Q: What does DFT-HSE06 give for a vacancy on the Si site near the interface of SiO2 and relaxed Si0.5Ge0.5 (001) (depth 4.9 Å in Si0.5Ge0.5 from interface 2, site bonded to 2 Ge and 2 Si, E_F at VBM of Si0.5Ge0.5, relative to Si) (remark: one site in one model; not checked against measurements)?
A: The formation energy (charge 0) is 2.80 eV.

Task: estimate the DD-PBE0 on HSE06 geometries result for Be substituting for In (BeIn) in bixbyite indium oxide (charge 0, spin 1/2, on the In site with 6 O at a mean 2.19 Å, about C1 symmetry, nucleus: In with 6 O at 2.09 to 2.21 Å, 2.18 Å from the atom with the most spin) (remark: a lower, rearranged state exists; the isotropic part lacks core polarization).
Answer: isotropic ¹¹⁵In hyperfine coupling a -106 MHz and axial ¹¹⁵In hyperfine coupling b (A∥ = a + 2b) -3.34 MHz